Calculated properties

Crystal	Symmetry	Method	Remark	Alloy formation enthalpy from the P-1 parent compounds Nb2TiSnS8 and Ta2TiSnS8 [meV atom⁻¹]
TaNbTiSnS8	P-1, #2	rVV10	doubtful: the cell and its end members may not have kept one structure	-0.961